Computed values

## 4H-SiC (P63mc), vanadium (V, which isn't a vacancy) on Si's site next to a vacancy of C, 4H polytype, charge 0, spin 1/2, on the hexagonal site of C and the hexagonal site of Si, about Cs symmetry, nucleus: V with 3 C at 2.05 Å, part of the defect and with the most spin
r²SCAN on HSE06 geometries results
remark: not checked against measurements
⁵¹V quadrupolar coupling constant: 3.21 MHz